We ran RPBE on a two-dimensional structure of AuAlSe<sub>2</sub> (+3% biaxial strain in its plane) (remark: doubtful) and found that its CBM depth below vacuum is 4.67 eV. We ran HSE06@PBE on a two-dimensional structure of platinum ditelluride (+2% biaxial strain in its plane) and found that its CBM depth below vacuum is 4.00 eV. We ran PW91 on a two-dimensional structure of AgP<sub>2</sub>BiTe<sub>6</sub> (remark: doubtful) and found that its CBM depth below vacuum is 4.64 eV. We ran HSE06 on a two-dimensional structure of ordered W<sub>0.5</sub>Mo<sub>0.5</sub>Se<sub>2</sub> (+0.75% uniaxial strain along a shortest lattice vector) (remark: doubtful: the k-points may have missed a band edge, or a crossing of bands) and found that its CBM depth below vacuum is 3.53 eV. We ran PBEsol on a sheet of ZrSe2 and found that its CBM depth below vacuum is 5.21 eV. When a sheet of Mo2SSe3 (+1% uniaxial strain in its plane, at right angles to a shortest lattice vector) is calculated with r2SCAN (remark: doubtful), the CBM depth below vacuum is 3.81 eV. We ran PBEsol on a two-dimensional structure of PtSSe (remark: doubtful) and found that its CBM depth below vacuum is 4.53 eV. When a two-dimensional structure of plumbous chloride (+3% biaxial strain in its plane) is calculated with PBE, the CBM depth below vacuum is 4.46 eV. We ran HSE06@PBE on a two-dimensional structure of Sb<sub>3</sub>InSe<sub>2</sub>Te<sub>4</sub> (+1.5% uniaxial strain in its plane, at right angles to a shortest lattice vector) (remark: doubtful) and found that its CBM depth below vacuum is 4.30 eV. We ran PBEsol on a sheet of Sc2Sb2Se3Te3 (remark: doubtful) and found that its CBM depth below vacuum is 4.66 eV. When a two-dimensional structure of vanadium(III) oxide bromide is calculated with r2SCAN+rVV10, the CBM depth below vacuum is 5.31 eV. We ran PBE0@PBE on a two-dimensional structure of ordered GeSe<sub>0.5</sub>Te<sub>0.5</sub> (-1% uniaxial strain in its plane, at right angles to a shortest lattice vector) and found that its CBM depth below vacuum is 3.10 eV.